Computed values

When one silver atom incorporated on the iridium sublattice of IrSi at 3.5 Å below the silicon-terminated (011) face (shortest axis b, longest axis c) is calculated with RPBE on rescaled rev-vdW-DF2 geometries (remark: the same calculation in rev-vdW-DF2 missed its lab check on pure metals), the substitution energy E_sub (Ag on the Ir site, elemental solid reference states) is 1.44 eV.

When a single silver solute atom on a substitutional site 1.2 Å below the (110) surface of copper is calculated with rev-vdW-DF2 (remark: this method missed its lab check on pure metals), the substitution energy E_sub (Ag on the Cu site, elemental solid reference states) is 0.25 eV and the solute segregation energy (zero at the corresponding site 3.7 Å deep, negative where this site is more stable) is -0.17 eV.

When substitutional S on one Si site 1.9 Å below the Si-terminated PtSi(011) surface (shortest axis b, longest axis c) is calculated with BEEF-vdW on rescaled rev-vdW-DF2 geometries (remark: the same calculation in rev-vdW-DF2 missed its lab check on pure metals; metastable, as a structure with a displaced host atom lies over 1 eV lower), the incorporation energy of S in place of Si (vs. gaseous H2S less H2 for S, crystalline Si for the removed atom) is 1.58 eV and the solute segregation energy (zero at the corresponding site 5.1 Å deep, negative where this site is more stable) is -0.28 eV.

When substitutional Sb on one Si site 1.4 Å below the Si-terminated NiSi2(111) surface is calculated with RPBE on rescaled rev-vdW-DF2 geometries (remark: the same calculation in rev-vdW-DF2 missed its lab check on pure metals; metastable, as the impurity lies lower away from the site), the ΔE for host + SbH3(g) → host with Sb in place of one Si + 3/2 H2(g) + Si(s) is 0.83 eV and the solute segregation energy (zero at the corresponding site 4.6 Å deep, negative where this site is more stable) is 0.09 eV.

We ran RPBE on rescaled rev-vdW-DF2 geometries on P in place of one W atom 3.1 Å below the Si-terminated tetragonal WSi2(112) surface (remark: the same calculation in rev-vdW-DF2 missed its lab check on pure metals; metastable, as a structure with a displaced host atom lies lower) and found that its ΔE for host + PH3(g) → host with P in place of one W + 3/2 H2(g) + W(s) is 3.44 eV and its solute segregation energy (zero at the corresponding site 5.1 Å deep, negative where this site is more stable) is -0.61 eV.

We ran rev-vdW-DF2 on a single copper solute atom on a substitutional site 2.2 Å below the (111) surface of rhodium (remark: this method missed its lab check on pure metals) and found that its substitution energy E_sub (Cu on the Rh site, elemental solid reference states) is 0.30 eV and its solute segregation energy (zero at the corresponding site 4.3 Å deep, negative where this site is more stable) is -0.22 eV.

When P in place of one Ni atom 0.1 Å below the Ni/Si-terminated NiSi(010) surface (axes b < a < c, P relaxes off the site) is calculated with r2SCAN+rVV10 on rescaled rev-vdW-DF2 geometries (remark: the same calculation in rev-vdW-DF2 missed its lab check on pure metals; metastable, as a structure with a displaced host atom lies lower), the P_Ni defect formation energy with chemical potentials from gas-phase PH3 minus 3/2 H2 for P and the ferromagnetic elemental solid for Ni is 0.05 eV and the solute segregation energy (zero at the corresponding site 5.0 Å deep, negative where this site is more stable) is -2.97 eV.

When a single zinc solute atom on a substitutional site 1.5 Å below the (100) surface of tungsten is calculated with BEEF-vdW on rescaled rev-vdW-DF2 geometries (remark: the same calculation in rev-vdW-DF2 missed its lab check on pure metals), the substitution energy E_sub (Zn on the W site, elemental solid reference states) is 1.33 eV and the solute segregation energy (zero at the corresponding site 4.6 Å deep, negative where this site is more stable) is -0.16 eV.

When substitutional Cl on one Al site 5.7 Å below the Al-terminated NiAl(100) surface is calculated with r2SCAN+rVV10 on rescaled rev-vdW-DF2 geometries (remark: the same calculation in rev-vdW-DF2 missed its lab check on pure metals; the clean slab may be magnetic), the substitutional formation energy E_f (μ_Cl from gaseous HCl minus 1/2 H2, μ_Al from bulk solid Al) is 5.09 eV.

We ran RPBE on rescaled rev-vdW-DF2 geometries on the Sc_Mo defect 5.0 Å beneath the Si-terminated surface of tetragonal MoSi2(112) (remark: the same calculation in rev-vdW-DF2 missed its lab check on pure metals) and found that its substitution energy E_sub (Sc on the Mo site, elemental solid reference states) is 1.50 eV.

We ran rev-vdW-DF2 on the CoAl(110) slab with one As atom substituted at the Al site 2.1 Å below its Al/Co-terminated surface (remark: this method missed its lab check on pure metals) and found that its ΔE for host + AsH3(g) → host with As in place of one Al + 3/2 H2(g) + Al(s) is 0.03 eV and its solute segregation energy (zero at the corresponding site 4.1 Å deep, negative where this site is more stable) is -0.47 eV.

When one zinc atom incorporated at the ruthenium lattice site 0.2 Å below the ruthenium/silicon-terminated (110) surface of RuSi with the CsCl-type structure is calculated with BEEF-vdW on rescaled rev-vdW-DF2 geometries (remark: the same calculation in rev-vdW-DF2 missed its lab check on pure metals), the substitution energy E_sub (Zn on the Ru site, elemental solid reference states) is 1.17 eV and the solute segregation energy (zero at the corresponding site 4.2 Å deep, negative where this site is more stable) is -1.71 eV.

When F in place of one Ti atom 2.2 Å below the TiN(100) surface (F displaced from the lattice site after relaxation) is calculated with BEEF-vdW on rescaled rev-vdW-DF2 geometries (remark: the same calculation in rev-vdW-DF2 missed its lab check on pure metals; metastable, as a structure with a displaced host atom lies lower), the substitutional formation energy E_f (μ_F from gaseous HF minus 1/2 H2, μ_Ti from bulk solid Ti) is 5.21 eV.

When N in place of one Mo atom 0.7 Å below the Mo(111) surface (N relaxes off the site) is calculated with r2SCAN+rVV10 on rescaled rev-vdW-DF2 geometries (remark: the same calculation in rev-vdW-DF2 missed its lab check on pure metals), the ΔE for host + NH3(g) → host with N in place of one Mo + 3/2 H2(g) + Mo(s) is 0.91 eV and the solute segregation energy (zero at the corresponding site 5.2 Å deep, negative where this site is more stable) is -1.84 eV.

When Sn in place of one Al atom in the top plane of the Al-terminated θ-CuAl2(001) surface is calculated with RPBE on rescaled rev-vdW-DF2 geometries (remark: the same calculation in rev-vdW-DF2 missed its lab check on pure metals), the Sn-for-Al substitution energy vs. α-Sn(s) and Al(s) is -0.19 eV and the solute segregation energy (zero at the corresponding site 4.7 Å deep, negative where this site is more stable) is -0.97 eV.

When O in place of one Si atom 5.4 Å below the Si-terminated C49-TiSi2(021) surface (axes a < c < b) is calculated with BEEF-vdW on rescaled rev-vdW-DF2 geometries (remark: the same calculation in rev-vdW-DF2 missed its lab check on pure metals; the real surface would probably be partly covered by its own adatoms), the incorporation energy of O in place of Si (vs. gaseous H2O less H2 for O, crystalline Si for the removed atom) is 1.72 eV.

We ran r2SCAN+rVV10 on rescaled rev-vdW-DF2 geometries on Cu in place of one Si atom 2.6 Å below the Si-terminated MnP-type RhSi(011) surface (axes b < a < c) (remark: the same calculation in rev-vdW-DF2 missed its lab check on pure metals) and found that its substitution energy E_sub (Cu on the Si site, elemental solid reference states) is 2.68 eV and its solute segregation energy (zero at the corresponding site 4.2 Å deep, negative where this site is more stable) is 0.09 eV.

We ran r2SCAN+rVV10 on rescaled rev-vdW-DF2 geometries on Al incorporated at one Si lattice site in the surface plane of CoSi(100) with mixed Co–Si termination (remark: the same calculation in rev-vdW-DF2 missed its lab check on pure metals; the slab may have a lower magnetic state; the clean slab may be magnetic) and found that its substitution energy E_sub (Al on the Si site, elemental solid reference states) is 0.23 eV.

We ran r2SCAN+rVV10 on rescaled rev-vdW-DF2 geometries on one iodine atom incorporated on the cobalt sublattice of CoSi2 at 3.8 Å below the silicon-terminated (111) face (remark: the same calculation in rev-vdW-DF2 missed its lab check on pure metals; the thin clean slab is slightly more stable with its upper planes slid) and found that its formation energy of substitutional I on the Co site, with μ_I from gas-phase HI − ½ H2 and μ_Co from ferromagnetic bulk Co is 4.86 eV.

When substitutional Hf at the Sc site 0.2 Å below the Al/Sc-terminated Al3Sc(111) surface is calculated with r2SCAN+rVV10 on rescaled rev-vdW-DF2 geometries (remark: the same calculation in rev-vdW-DF2 missed its lab check on pure metals), the substitution energy E_sub (Hf on the Sc site, elemental solid reference states) is 0.08 eV and the solute segregation energy (zero at the corresponding site 4.9 Å deep, negative where this site is more stable) is -0.03 eV.

When C incorporated at one Ru lattice site in the surface plane of RuAl(110) with mixed Al–Ru termination (C displaced from the lattice site after relaxation) is calculated with r2SCAN+rVV10 on rescaled rev-vdW-DF2 geometries (remark: the same calculation in rev-vdW-DF2 missed its lab check on pure metals; the slab may have a lower magnetic state), the substitutional incorporation energy (C supplied by gaseous CH4 minus 2 H2, displaced Ru going to crystalline Ru) is 2.62 eV and the solute segregation energy (zero at the corresponding site 4.2 Å deep, negative where this site is more stable) is -1.72 eV.

We ran RPBE on rescaled rev-vdW-DF2 geometries on substitutional Mo at a lattice site 2.3 Å below the stepped Ru(10-15) surface (remark: the same calculation in rev-vdW-DF2 missed its lab check on pure metals) and found that its substitution energy E_sub (Mo on the Ru site, elemental solid reference states) is -0.58 eV and its solute segregation energy (zero at the corresponding site 3.9 Å deep, negative where this site is more stable) is -0.23 eV.

When the Ti5Si3(0001) slab with one Al atom substituted at the Si site 2.6 Å below its Si/Ti-terminated surface is calculated with BEEF-vdW on rescaled rev-vdW-DF2 geometries (remark: the same calculation in rev-vdW-DF2 missed its lab check on pure metals), the substitution energy E_sub (Al on the Si site, elemental solid reference states) is 1.24 eV and the solute segregation energy (zero at the corresponding site 5.1 Å deep, negative where this site is more stable) is -0.07 eV.

We ran r2SCAN+rVV10 on rescaled rev-vdW-DF2 geometries on Sb in place of one Co atom in the top plane of the ferromagnetic Co(0001) surface (remark: the same calculation in rev-vdW-DF2 missed its lab check on pure metals) and found that its Sb_Co defect formation energy with chemical potentials from gas-phase SbH3 minus 3/2 H2 for Sb and the ferromagnetic elemental solid for Co is -2.82 eV and its solute segregation energy (zero at the corresponding site 4.0 Å deep, negative where this site is more stable) is -2.41 eV.

We ran RPBE on r2SCAN geometries on Ag on Ta's site in amorphous Ta50N32O18 (mean over sites) (remark: not checked against measurements; a learned potential made the glass) and found that its energy of substitution with Ag and Ta chemical potentials taken from the bulk elements is 2.02 eV.

When one platinum atom incorporated on the tantalum sublattice of TaSi2 at 1.2 Å below the silicon-terminated (10-12) face is calculated with r2SCAN+rVV10 on rescaled rev-vdW-DF2 geometries (remark: the same calculation in rev-vdW-DF2 missed its lab check on pure metals), the substitution energy E_sub (Pt on the Ta site, elemental solid reference states) is 0.30 eV and the solute segregation energy (zero at the corresponding site 4.2 Å deep, negative where this site is more stable) is -1.53 eV.

We ran RPBE on r2SCAN geometries on Cu on Zr's site in amorphous Ni50Zr50 (mean over sites) (remark: not checked against measurements; a learned potential made the glass; only 2 sites gave a value) and found that its energy of substitution with Cu and Zr chemical potentials taken from the bulk elements is 0.36 eV.

When one antimony atom incorporated on the molybdenum sublattice of Mo3Si at 2.4 Å below the silicon-terminated (110) face is calculated with BEEF-vdW on rescaled rev-vdW-DF2 geometries (remark: the same calculation in rev-vdW-DF2 missed its lab check on pure metals; metastable, as a structure with a displaced host atom lies over 1 eV lower), the ΔE for host + SbH3(g) → host with Sb in place of one Mo + 3/2 H2(g) + Mo(s) is 1.79 eV and the solute segregation energy (zero at the corresponding site 4.1 Å deep, negative where this site is more stable) is 0.13 eV.

When substitutional W at a lattice site 0.7 Å below the stepped Ir(211) surface is calculated with rev-vdW-DF2 (remark: this method missed its lab check on pure metals), the substitution energy E_sub (W on the Ir site, elemental solid reference states) is -0.93 eV and the solute segregation energy (zero at the corresponding site 4.6 Å deep, negative where this site is more stable) is 0.16 eV.

We ran RPBE on rescaled rev-vdW-DF2 geometries on a single tin solute atom on a substitutional site 1.9 Å below the (100) surface of palladium (remark: the same calculation in rev-vdW-DF2 missed its lab check on pure metals) and found that its Sn-for-Pd substitution energy vs. α-Sn(s) and Pd(s) is -2.24 eV and its solute segregation energy (zero at the corresponding site 3.9 Å deep, negative where this site is more stable) is -0.10 eV.

When B in place of one Al atom in the top plane of the Al(111) surface (B relaxes off the site) is calculated with RPBE on rescaled rev-vdW-DF2 geometries (remark: the same calculation in rev-vdW-DF2 missed its lab check on pure metals), the ΔE for host + BH3(g) → host with B in place of one Al + 3/2 H2(g) + Al(s) is 0.80 eV and the solute segregation energy (zero at the corresponding site 4.7 Å deep, negative where this site is more stable) is -0.18 eV.

We ran RPBE on rescaled rev-vdW-DF2 geometries on one oxygen atom incorporated on the tantalum sublattice of Al3Ta at 4.0 Å below the aluminum-terminated (110) face (O displaced from the lattice site after relaxation) (remark: the same calculation in rev-vdW-DF2 missed its lab check on pure metals) and found that its incorporation energy of O in place of Ta (vs. gaseous H2O less H2 for O, crystalline Ta for the removed atom) is 1.13 eV.